At the r2SCAN level, an O atom (bonded to 2 In and 2 Ga; 3.39 Å from the defect) at interstitial H (charge +1; as a hydroxyl; nearest metals Zn at 2.5 Å, Ga at 2.5 Å, In at 2.6 Å, Zn at 2.6 Å and In at 2.9 Å) in amorphous InGaZnO4 (remark: not checked against measurements; a learned potential made the glass; includes a lasting rearrangement of the glass; without the cell's charged background, about 0.2 eV higher per unit of positive charge; with the core hole its sign may differ) shows an initial-state O 1s binding-energy shift (relative to its element's mean in the defect-free film) of 0.46 eV and an initial-state O 1s binding-energy shift (relative to the same atom without the defect) of 0.12 eV.
At the r2SCAN level, an O atom (bonded to 2 In and 2 Zn; 3.97 Å from the defect) at interstitial H (charge -1; as H on metal; nearest metals Zn at 1.7 Å, In at 2.0 Å, Ga at 2.5 Å, Zn at 3.0 Å and In at 3.1 Å) in amorphous oxide with a metal composition of In:Ga:Zn = 4:2:3 (remark: not checked against measurements; a learned potential made the glass; usually not the lowest form at this charge; includes a lasting rearrangement of the glass; without the cell's charged background, about 0.2 eV higher per unit of positive charge; with the core hole its sign may differ) shows an initial-state O 1s binding-energy shift (relative to its element's mean in the defect-free film) of 0.08 eV and an initial-state O 1s binding-energy shift (relative to the same atom without the defect) of -0.10 eV.
At the r2SCAN level, an O atom (bonded to 4 In; 2.72 Å from the defect) at an O vacancy (charge +2; the missing O was bonded to 4 In; nearest metals In at 2.1 Å, In at 2.2 Å, In at 2.9 Å, In at 3.0 Å and In at 3.9 Å) in amorphous-phase In<sub>2</sub>O<sub>3</sub> (remark: not checked against measurements; a learned potential made the glass; without the cell's charged background, about 0.2 eV higher per unit of positive charge; with the core hole its sign may differ) shows an initial-state O 1s binding-energy shift (relative to its element's mean in the defect-free film) of 0.62 eV and an initial-state O 1s binding-energy shift (relative to the same atom without the defect) of 0.48 eV.
According to r2SCAN, an O atom (bonded to 2 In and 1 Zn; 3.46 Å from the defect) at interstitial H (charge -1; as a hydroxyl; nearest metals Zn at 2.5 Å, Ga at 2.8 Å, In at 2.8 Å, In at 3.0 Å and In at 3.0 Å) in amorphous oxide with a metal composition of In:Ga:Zn = 2:1:1 (remark: not checked against measurements; a learned potential made the glass; it may ionize in a larger cell; metals trap two of the electrons, and in HSE06 such forms are almost never as stable as charge +1; without the cell's charged background, about 0.2 eV higher per unit of positive charge; with the core hole its sign may differ) has an initial-state O 1s binding-energy shift (relative to its element's mean in the defect-free film) of -0.21 eV and an initial-state O 1s binding-energy shift (relative to the same atom without the defect) of 0.03 eV.
According to r2SCAN, an O atom (bonded to 3 Ga; 3.97 Å from the defect) at interstitial H (charge -1; as H on metal; nearest metals Zn at 1.5 Å, Ga at 2.1 Å, In at 3.3 Å, Zn at 3.4 Å and Ga at 3.5 Å) in amorphous In-Ga-Zn oxide (In:Ga:Zn = 1:2:1) (remark: not checked against measurements; a learned potential made the glass; usually not the lowest form at this charge; includes a lasting rearrangement of the glass; without the cell's charged background, about 0.2 eV higher per unit of positive charge; with the core hole its sign may differ) has an initial-state O 1s binding-energy shift (relative to its element's mean in the defect-free film) of 0.40 eV and an initial-state O 1s binding-energy shift (relative to the same atom without the defect) of 0.13 eV.
At the r2SCAN level, an O atom (bonded to 4 In; 3.93 Å from the defect) at interstitial H (charge -1; as H on metal; nearest metals In at 1.9 Å, In at 2.1 Å, In at 2.9 Å, In at 3.0 Å and Zn at 3.4 Å) in amorphous oxide with a metal composition of In:Ga:Zn = 4:1:1 (remark: not checked against measurements; a learned potential made the glass; usually not the lowest form at this charge; without the cell's charged background, about 0.2 eV higher per unit of positive charge; with the core hole its sign may differ) shows an initial-state O 1s binding-energy shift (relative to its element's mean in the defect-free film) of -0.20 eV and an initial-state O 1s binding-energy shift (relative to the same atom without the defect) of 0.11 eV.
At the r2SCAN level, an O atom (bonded to 2 In and 2 Zn; 2.87 Å from the defect) at interstitial H (charge -1; as H on metal; nearest metals In at 1.8 Å, Zn at 2.2 Å, Zn at 2.5 Å, Zn at 3.2 Å and In at 3.3 Å) in amorphous oxide with a metal composition of In:Ga:Zn = 5:1:6 (remark: not checked against measurements; a learned potential made the glass; usually not the lowest form at this charge; without the cell's charged background, about 0.2 eV higher per unit of positive charge; with the core hole its sign may differ) shows an initial-state O 1s binding-energy shift (relative to its element's mean in the defect-free film) of -0.37 eV and an initial-state O 1s binding-energy shift (relative to the same atom without the defect) of -0.12 eV.
According to r2SCAN, an O atom (bonded to 1 In and 2 Ga; 2.95 Å from the defect) at an O vacancy holding one H (charge -1; as H on metal; the missing O was bonded to 1 In and 2 Ga; nearest metals Ga at 1.5 Å, In at 1.6 Å, Ga at 2.3 Å, Ga at 3.3 Å and Zn at 3.6 Å) in amorphous oxide with a metal composition of In:Ga:Zn = 1:4:1 (remark: not checked against measurements; a learned potential made the glass; metals trap two of the electrons, and in HSE06 such forms are almost never as stable as charge +1; without the cell's charged background, about 0.2 eV higher per unit of positive charge; with the core hole its sign may differ) has an initial-state O 1s binding-energy shift (relative to its element's mean in the defect-free film) of -0.09 eV and an initial-state O 1s binding-energy shift (relative to the same atom without the defect) of -0.32 eV.